Ni$_{Cu}$ in chalcopyrite InCuS$_{2}$ (1 in 8) was studied in revPBE, where its theoretical HOMO-LUMO gap equals 0.000 eV.

Within PBEsol, Si$_{Ga}$ in GaInCu$_{2}$Se$_{4}$ (I-4, #82) (1 in 4) is found to have a theoretical HOMO-LUMO gap of 0.000 eV.

Within LDA, neutral V$_{Mo}$ (site 4 of 4) in Mo$_{2}$S$_{2}$SeTe (P3m1, #156) (36-atom cell) is found to have a theoretical HOMO-LUMO gap of 0.000 eV.

Within HSE06, neutral Ge$_{i}$ in 4H-Ge (P6$_{3}$/mmc, #194) (32-atom cell) (remark: doubtful: the moment doesn't fit the electron count, so bands are partly filled on this k-mesh) is found to have a theoretical HOMO-LUMO gap of 0.000 eV, a cell spin magnetic moment of 0.943 μB and a max. atomic spin moment m$_{s}$ of 0.140 μB.

Cd2HgTe3 (P3m1) was studied in PBEsol, where its theoretical HOMO-LUMO gap equals 0.000 eV.

Neutral V$_{P}$ (site 1 of 5) in Al$_{2}$GaIn$_{2}$P$_{5}$ (Cm, #8) (30-atom cell) was studied in HSE06, where its theoretical HOMO-LUMO gap equals 0.000 eV.

Within rev-vdW-DF2, W4S5Te3 (P3m1) is found to have a theoretical HOMO-LUMO gap of 0.000 eV.

Neutral V$_{Se}$ (site 4 of 4) in MoW$_{3}$Se$_{8}$ (P-6m2, #187) (36-atom cell) was studied in HSE06@PBE, where its theoretical HOMO-LUMO gap equals 0.749 eV.

P substituting for O (next to 1 W) in WO3 (P4/nmm) (under -0.8% of biaxial strain in the (001) plane, 1 in 24) was studied in PBE (remark: doubtful: the moment doesn't fit the electron count, so bands are partly filled on this k-mesh), where its theoretical HOMO-LUMO gap equals 0.000 eV.

Neutral Sn$_{Si}$ (next to 1 Si and 3 Sn) in SnSi$_{2}$ (P3m1, #156) (24-atom cell) was studied in optB88-vdW, where its theoretical HOMO-LUMO gap equals 0.000 eV.

Cu substituting for Zn (site 2 of 2) in MgCd3Zn2O6 (P3m1) (25% Cu) was studied in PBE0 (remark: doubtful: the moment doesn't fit the electron count, so bands are partly filled on this k-mesh), where its theoretical HOMO-LUMO gap equals 0.000 eV, its cell spin magnetic moment equals 1.125 μB and its max. atomic spin moment m$_{s}$ equals 0.793 μB.

Neutral V$_{H}$ (site 1 of 2) in alpha-LiH$_{2}$N (32-atom cell) was studied in HSE06, where its theoretical HOMO-LUMO gap equals 2.757 eV, its cell spin magnetic moment equals 1 μB and its max. atomic spin moment m$_{s}$ equals 0.589 μB.

P substituting for S (site 1 of 4) in TiZrS4 (P-3m1) (12.5% P) was studied in PBE+D3(BJ), where its theoretical HOMO-LUMO gap equals 0.000 eV.

Within PBE+D3(BJ), HfSSe (P3m1, #156) is found to have a theoretical HOMO-LUMO gap of 0.186 eV.

Within PBE0, neutral V$_{As}$ in wurtzite AlAs (48-atom cell) is found to have a theoretical HOMO-LUMO gap of 1.325 eV, a cell spin magnetic moment of 1 μB and a max. atomic spin moment m$_{s}$ of 0.128 μB.

Within r2SCAN, neutral V$_{Si}$ (site 3 of 4) in Si (C2/m, #12) (48-atom cell) (remark: doubtful: the moment doesn't fit the electron count, so bands are partly filled on this k-mesh) is found to have a theoretical HOMO-LUMO gap of 0.000 eV.

Within r²SCAN+D4, neutral V$_{Te}$ (next to 3 Sb) in BiSbTe$_{3}$ (R3m, #160) (35-atom cell) is found to have a theoretical HOMO-LUMO gap of 0.201 eV.

Sc$_{Ta}$ in a sheet of TaS$_{2}$ (under +4% of biaxial strain in its plane, 1 in 12) was studied in HSE06, where its theoretical HOMO-LUMO gap equals 0.000 eV.

Within rev-vdW-DF2, S$_{P}$ in InBNP (R3m, #160) (25% S) is found to have a theoretical HOMO-LUMO gap of 0.000 eV.

Within PBEsol, NbAs (I4$_{1}$md, #109) is found to have a theoretical HOMO-LUMO gap of 0.094 eV.

Ge$_{P}$ in Pb$_{2}$K$_{2}$PSb (P3m1, #156) (1 in 4) was studied in PBE, where its theoretical HOMO-LUMO gap equals 0.000 eV.

P$_{O}$ (5-fold site) in ZrGeO$_{4}$ (F222, #22) (under +1.5% of biaxial strain in the (110) plane (on the ordered crystal's own axes), 25% P) was studied in TPSS, where its theoretical HOMO-LUMO gap equals 0.000 eV.

Within AM05+U, F$_{O}$ (1-fold site) in SnTi$_{2}$PbO$_{6}$ (P4mm, #99) (16.7% F) is found to have a theoretical HOMO-LUMO gap of 1.362 eV.

Within PBEsol, neutral Cu$_{i}$ in Al$_{6}$GaAs$_{5}$Sb$_{2}$ (Cm, #8) (42-atom cell) is found to have a theoretical HOMO-LUMO gap of 0.000 eV.

Hg substituting for In (next to 4 N) in In4N3P (Pmm2) (25% Hg) was studied in r²SCAN+D4, where its theoretical HOMO-LUMO gap equals 0.000 eV.

Within LDA, a neutral Zn vacancy in LaZnSbO (P4/nmm) (32-atom cell) is found to have a theoretical HOMO-LUMO gap of 0.000 eV.

Within PBE, Cd$_{In}$ (site 1 of 5) in AlIn$_{5}$Sb$_{6}$ (Cm, #8) (20% Cd) is found to have a theoretical HOMO-LUMO gap of 0.000 eV.

Within HSEsol, neutral V$_{S}$ in CaSO$_{4}$ (Pmn2$_{1}$, #31) (24-atom cell) is found to have a theoretical HOMO-LUMO gap of 3.174 eV, a cell spin magnetic moment of 6 μB and a max. atomic spin moment m$_{s}$ of 1.692 μB.

Ti$_{Y}$ in GaAuScY (P-43m, #215) (1 in 8) was studied in PBEsol, where its theoretical HOMO-LUMO gap equals 0.000 eV.

Within HSE06, As substituting for S in wurtzite CdS (P63mc) (under -0.8% of biaxial strain in the (0001) plane, 25% As) (remark: doubtful: the step to a band edge, which was taken from another method's bands, may not hold here) is found to have a theoretical HOMO-LUMO gap of 0.000 eV.

Within PBEsol, Br substituting for S (site 4 of 4) in HgZn3S4 (P3m1) (under +0.75% of biaxial strain in the (0001) plane (on the ordered crystal's own axes), 25% Br) is found to have a theoretical HOMO-LUMO gap of 0.000 eV.

A neutral N vacancy (site 3 of 6) in In2Ga3AlN6 (P3m1) (48-atom cell) was studied in PBEsol, where its theoretical HOMO-LUMO gap equals 0.000 eV.